{"formula": "thallium tin telluride Tl4SnTe3", "sg": "I4/mcm", "xc": "HSE06 with spin-orbit coupling", "HSE06 VBM valley splitting [meV]": 0.000}
{"formula": "PbBiO2Br", "sg": "I4mm", "xc": "HSE06 with spin-orbit coupling", "HSE06 VBM valley splitting [meV]": 53, "HSE06+SOC band gap indirectness (E_dir − E_g) [eV]": 0.30}
{"formula": "Ga9Sb7H2Te2", "sg": "Amm2", "xc": "HSE06 with spin-orbit coupling", "HSE06 VBM valley splitting [meV]": 0.000, "HSE06+SOC band gap indirectness (E_dir − E_g) [eV]": 0.16}
{"formula": "Ga3Sb2HTe", "sg": "Cmc2_1", "xc": "HSE06 with spin-orbit coupling", "HSE06 VBM valley splitting [meV]": 0.000, "HSE06+SOC band gap indirectness (E_dir − E_g) [eV]": 0.25}
{"formula": "RbZnSb", "sg": "P63/mmc", "xc": "HSE06 with spin-orbit coupling", "HSE06 VBM valley splitting [meV]": 0.000}
{"formula": "Tl2CdAs2Te5", "sg": "P3m1", "xc": "HSE06 with spin-orbit coupling", "HSE06 VBM valley splitting [meV]": 83, "HSE06+SOC band gap indirectness (E_dir − E_g) [eV]": 0.28}
{"formula": "AuSbTe", "sg": "Pca2_1", "xc": "HSE06 with spin-orbit coupling", "HSE06 VBM valley splitting [meV]": 0.000, "HSE06+SOC band gap indirectness (E_dir − E_g) [eV]": 0.12}
{"formula": "bismuth indium selenide BiInSe3", "sg": "R3m", "xc": "HSE06 with spin-orbit coupling", "HSE06 VBM valley splitting [meV]": 0.000, "HSE06+SOC band gap indirectness (E_dir − E_g) [eV]": 0.06}
{"formula": "Li7NTe2", "sg": "Fd-3m", "xc": "HSE06 with spin-orbit coupling", "HSE06 VBM valley splitting [meV]": 0.000}
{"formula": "CdZr(AsO4)2", "sg": "I-4m2", "xc": "HSE06 with spin-orbit coupling", "HSE06 VBM valley splitting [meV]": 0.000}